rock-salt ZnO (space group No. 225), -1.5% axial strain along [111] at fixed cross-section
functional: PBEsol+D4
calculated bandgap: 1.0 eV
expt.: unstrained ZnO (phase not stated): band gap 3.2 eV (near room temperature)

GeSi<sub>2</sub> (space group No. 164)
functional: evGW0@r2SCAN
calculated bandgap: 1.1 eV

Bi<sub>2</sub>Sc<sub>6</sub>SbS<sub>3</sub> (space group No. 12), +1.6% axial strain along [010] at fixed cross-section
functional: r2SCAN+D3(BJ)-ATM+SOC
calculated bandgap: 0.0 eV

BBr<sub>3</sub> (space group No. 176)
functional: LDA
calculated bandgap: 3.6 eV

MnInO<sub>3</sub> (space group No. 194), 3 GPa
functional: HSE06
remark: doubtful
calculated bandgap: 0.4 eV

Fe2Co (space group Cmmm)
functional: PBEsol+SOC
calculated bandgap: 0.0 eV

Fe<sub>5</sub>Hf (space group No. 65)
functional: HSE06
calculated bandgap: 0.0 eV

InMgZr<sub>2</sub> (space group No. 47)
functional: HSE06
calculated bandgap: 0.0 eV

AlGaN<sub>2</sub> (space group No. 123)
functional: HSE06
calculated bandgap: 2.5 eV

NbRbO<sub>3</sub> (space group No. 160)
functional: rSCAN
calculated bandgap: 3.3 eV

ZnPd<sub>2</sub>Ti<sub>3</sub> (space group No. 99)
functional: HSE06
calculated bandgap: 0.0 eV

PbO (space group P213)
functional: DSH
calculated bandgap: 3.5 eV
expt.: PbO (phase not stated): band gap 2.8 eV

AlRu<sub>3</sub>Ti<sub>2</sub> (space group No. 123), biaxially strained by +2.4% in the (001) plane
functional: MS-B86bl
calculated bandgap: 0.0 eV

BaSr2Ga3Sn3H3 (space group R3), on the lattice of BaSr2In3Sn3H3
functional: MS0
calculated bandgap: 0.0 eV

In<sub>4</sub>S<sub>4</sub>TeSe (space group No. 12)
functional: HSE06
calculated bandgap: 0.5 eV

Cs<sub>2</sub>Se (space group No. 225)
functional: revM11
calculated bandgap: 5.7 eV